r2SCAN shifted to the HSE06 gap predicts that Li3PaO4 [I4/mmm] has an E_onset (direct absorption, α = 1/μm) of 5.68 eV, a calculated excess of the optical onset over the energy gap of 0.66 eV, an E_onset (direct absorption, α = 10/μm) of 5.93 eV, a direct-transition absorption coefficient α(589 nm) of 0.00 per μm and an ideal solar conversion efficiency of a 0.5 micron thick PV cell without phonon-assisted absorption of 0.0 %.
r2SCAN+rVV10 shifted to the HSE06 gap gives AcK3Pr2S6 [C2/m] (remark: 4f levels left out) an E_onset (direct absorption, α = 1/μm) of 3.64 eV, a calculated excess of the optical onset over the energy gap of 0.30 eV, an E_onset (direct absorption, α = 10/μm) of 3.78 eV, a direct-transition absorption coefficient α(589 nm) of 0.00 per μm and an ideal solar conversion efficiency of a 0.5 micron thick PV cell without phonon-assisted absorption of 0.7 %.
r2SCAN shifted to the HSE06 gap predicts that changoite (Na2Zn(SO4)2·4H2O) has an E_onset (direct absorption, α = 1/μm) of 7.97 eV, a calculated excess of the optical onset over the energy gap of 1.05 eV, an E_onset (direct absorption, α = 10/μm) of 8.90 eV, a direct-transition absorption coefficient α(589 nm) of 0.00 per μm and an ideal solar conversion efficiency of a 0.5 micron thick PV cell without phonon-assisted absorption of 0.0 %.
r2SCAN+rVV10 shifted to the HSE06 gap gives Mg2Se4Si [I-42m] an E_onset (direct absorption, α = 1/μm) of 4.01 eV, a calculated excess of the optical onset over the energy gap of 0.24 eV, an E_onset (direct absorption, α = 10/μm) of 4.21 eV, a direct-transition absorption coefficient α(589 nm) of 0.00 per μm and an ideal solar conversion efficiency of a 0.5 micron thick PV cell without phonon-assisted absorption of 0.0 %.
r2SCAN+rVV10 shifted to the HSE06 gap predicts that C14H15BrO [P21] has an E_onset (direct absorption, α = 1/μm) of 4.28 eV, a calculated excess of the optical onset over the energy gap of 0.03 eV, an E_onset (direct absorption, α = 10/μm) of 4.47 eV, a direct-transition absorption coefficient α(589 nm) of 0.00 per μm and an ideal solar conversion efficiency of a 0.5 micron thick PV cell without phonon-assisted absorption of 0.0 %.
r2SCAN+U shifted to the HSE06 gap predicts that MnMoO3(SeO3)·H2O [P-1] has an E_onset (direct absorption, α = 1/μm) of 3.08 eV, a calculated excess of the optical onset over the energy gap of 0.42 eV, an E_onset (direct absorption, α = 10/μm) of 3.81 eV, a direct-transition absorption coefficient α(589 nm) of 0.00 per μm and an ideal solar conversion efficiency of a 0.5 micron thick PV cell without phonon-assisted absorption of 4.0 %.
r2SCAN shifted to the HSE06 gap predicts that tetragonal MoO6Pr2 [I4_1/acd] (remark: 4f levels left out) has an E_onset (direct absorption, α = 1/μm) of 4.02 eV, a calculated excess of the optical onset over the energy gap of 0.14 eV, an E_onset (direct absorption, α = 10/μm) of 4.85 eV, a direct-transition absorption coefficient α(589 nm) of 0.00 per μm and an ideal solar conversion efficiency of a 0.5 micron thick PV cell without phonon-assisted absorption of 0.0 %.
r2SCAN+rVV10 shifted to the HSE06 gap gives Au2CaF12 [P-4m2] an E_onset (direct absorption, α = 1/μm) of 3.98 eV, a calculated excess of the optical onset over the energy gap of 0.18 eV, an E_onset (direct absorption, α = 10/μm) of 4.24 eV, a direct-transition absorption coefficient α(589 nm) of 0.00 per μm and an ideal solar conversion efficiency of a 0.5 micron thick PV cell without phonon-assisted absorption of 0.1 %.
r2SCAN shifted to the HSE06 gap predicts that B2La3LiO8 [P-3m1] has an E_onset (direct absorption, α = 1/μm) of 5.81 eV, a calculated excess of the optical onset over the energy gap of 0.15 eV, an E_onset (direct absorption, α = 10/μm) of 5.99 eV, a direct-transition absorption coefficient α(589 nm) of 0.00 per μm and an ideal solar conversion efficiency of a 0.5 micron thick PV cell without phonon-assisted absorption of 0.0 %.
r2SCAN shifted to the HSE06 gap predicts that Cd2F9K3Pd [P-3m1] has an E_onset (direct absorption, α = 1/μm) of 3.84 eV, a calculated excess of the optical onset over the energy gap of 0.17 eV, an E_onset (direct absorption, α = 10/μm) of 4.10 eV, a direct-transition absorption coefficient α(589 nm) of 0.00 per μm and an ideal solar conversion efficiency of a 0.5 micron thick PV cell without phonon-assisted absorption of 0.2 %.
r2SCAN+rVV10 shifted to the HSE06 gap predicts that Br8Li2PaPb [P-1] has an E_onset (direct absorption, α = 1/μm) of 4.39 eV, a calculated excess of the optical onset over the energy gap of 1.17 eV, an E_onset (direct absorption, α = 10/μm) of 5.86 eV, a direct-transition absorption coefficient α(589 nm) of 0.00 per μm and an ideal solar conversion efficiency of a 0.5 micron thick PV cell without phonon-assisted absorption of 0.2 %.
r2SCAN+rVV10 shifted to the HSE06 gap predicts that DyK3Se6Tb2 [C2/m] (remark: 4f levels left out) has an E_onset (direct absorption, α = 1/μm) of 3.49 eV, a calculated excess of the optical onset over the energy gap of 0.80 eV, an E_onset (direct absorption, α = 10/μm) of 3.59 eV, a direct-transition absorption coefficient α(589 nm) of 0.00 per μm and an ideal solar conversion efficiency of a 0.5 micron thick PV cell without phonon-assisted absorption of 1.0 %.
r2SCAN shifted to the HSE06 gap gives BrCo2Na5S4 [I4mm] an E_onset (direct absorption, α = 1/μm) of 3.70 eV, a calculated excess of the optical onset over the energy gap of 0.09 eV, an E_onset (direct absorption, α = 10/μm) of 3.70 eV, a direct-transition absorption coefficient α(589 nm) of 0.00 per μm and an ideal solar conversion efficiency of a 0.5 micron thick PV cell without phonon-assisted absorption of 0.5 %.
r2SCAN+rVV10 shifted to the HSE06 gap predicts that C15H15Cl2N3O4 [P-1] has an E_onset (direct absorption, α = 1/μm) of 4.55 eV, a calculated excess of the optical onset over the energy gap of 0.10 eV, an E_onset (direct absorption, α = 10/μm) of 4.71 eV, a direct-transition absorption coefficient α(589 nm) of 0.00 per μm and an ideal solar conversion efficiency of a 0.5 micron thick PV cell without phonon-assisted absorption of 0.0 %.
r2SCAN+rVV10 shifted to the HSE06 gap gives BrGdH2O2 [P2_1/m] an E_onset (direct absorption, α = 1/μm) of 5.44 eV, a calculated excess of the optical onset over the energy gap of 0.14 eV, an E_onset (direct absorption, α = 10/μm) of 6.52 eV, a direct-transition absorption coefficient α(589 nm) of 0.00 per μm and an ideal solar conversion efficiency of a 0.5 micron thick PV cell without phonon-assisted absorption of 0.0 %.
r2SCAN+U shifted to the HSE06 gap predicts that Cs4CeF7 [C2/m] has an E_onset (direct absorption, α = 1/μm) of 5.14 eV, a calculated excess of the optical onset over the energy gap of 1.50 eV, an E_onset (direct absorption, α = 10/μm) of 8.97 eV, a direct-transition absorption coefficient α(589 nm) of 0.00 per μm and an ideal solar conversion efficiency of a 0.5 micron thick PV cell without phonon-assisted absorption of 0.0 %.